First-principles data

A boron–oxygen defect pair (B_C–O_C) in 4H-SiC (4H polytype, charge -1, C1 symmetry, atom: the defect's B, with 4 Si as neighbours) was studied in DFT-r2SCAN, where its ωE (stiffest axis, all other atoms clamped) equals 790 cm-1, its ν̃_E (intermediate-stiffness axis, all other atoms fixed) equals 771 cm-1 and its single-atom vibrational frequency in the softest direction with all other atoms frozen equals 707 cm-1.
Within DFT-r2SCAN, a carbon–tin defect pair (C_Si–Sn_Si) in alpha-quartz SiO2 (charge +1, C1 symmetry, atom: the defect's C, with 3 O as neighbours) is found to have an ωE (stiffest axis, all other atoms clamped) of 1324 cm-1, a ν̃_E (intermediate-stiffness axis, all other atoms fixed) of 1256 cm-1 and a single-atom vibrational frequency in the softest direction with all other atoms frozen of 668 cm-1.
Within PBEsol at r2SCAN's lattice, a native oxygen interstitial in m-HfO2 (charge -2, C1 symmetry, atom: the defect's O, with 3 Hf and 4 O as neighbours) is found to have an ωE (stiffest axis, all other atoms clamped) of 599 cm-1.
A boron–hafnium defect pair (B_Si–Hf_Si) in beta-Si3N4 (charge 0, C1 but nearly Cs symmetry, atom: the defect's B, with 4 N as neighbours) was studied in DFT-r2SCAN, where its ωE (stiffest axis, all other atoms clamped) equals 765 cm-1, its ν̃_E (intermediate-stiffness axis, all other atoms fixed) equals 726 cm-1 and its single-atom vibrational frequency in the softest direction with all other atoms frozen equals 570 cm-1.
An aluminum–oxygen defect pair (Al_Si–O_i) in Si (charge -1, C1 but nearly Cs symmetry, atom: the defect's O, with 1 Si and 1 Al as neighbours) was studied in DFT-r2SCAN, where its ωE (stiffest axis, all other atoms clamped) equals 1010 cm-1, its ν̃_E (intermediate-stiffness axis, all other atoms fixed) equals 226 cm-1 and its single-atom vibrational frequency in the softest direction with all other atoms frozen equals 115 cm-1.